Computed values

r2SCAN+rVV10 run on Th(SO4)(TeO3) (space group P21/c) finished: principal EFG component Vzz at the S site = 2.86 ×10²¹ V/m², (Vxx − Vyy)/Vzz at the S site = 0.76, magnitude of e²qQ/h at the S site = 4.80 MHz, highest NQR transition frequency for S = 2.62 MHz
r2SCAN meta-GGA run on YRh6In5 (space group Cmmm) finished: principal EFG component Vzz at the Y site = 0.43 ×10²¹ V/m², (Vxx − Vyy)/Vzz at the Y site = 0.78
r2SCAN meta-GGA run on Hf5Ga3B (space group P63/mcm) finished: principal EFG component Vzz at the Ga site = 5.47 ×10²¹ V/m², (Vxx − Vyy)/Vzz at the Ga site = 0.62, magnitude of e²qQ/h at the Ga site = 22.6 MHz, highest NQR transition frequency for Ga = 12.0 MHz, principal EFG component Vzz at the B site = 0.79 ×10²¹ V/m², (Vxx − Vyy)/Vzz at the B site = 0.00
r2SCAN meta-GGA run on YRhAl2 (space group Cmcm) finished: principal EFG component Vzz at the Y site = -8.25 ×10²¹ V/m², (Vxx − Vyy)/Vzz at the Y site = 0.82, principal EFG component Vzz at the Rh site = 5.16 ×10²¹ V/m², (Vxx − Vyy)/Vzz at the Rh site = 0.67, principal EFG component Vzz at the Al site = 2.28 ×10²¹ V/m², (Vxx − Vyy)/Vzz at the Al site = 0.22